Calculated properties

Task: estimate the r2SCAN result for Ti4N (#221) (using the Zr4N cell parameters).
Answer: net magnetic moment 0.2 μB per atom

Q: What does r2SCAN+SOC give for nickel metasilicate (#148)?
A: The net magnetic moment is 0.4 μB per atom.